Compound; Space group; Theory; ΔE_f [eV per atom]
BrCuIn₂Se₃; P1; r2SCAN+rVV10; -0.60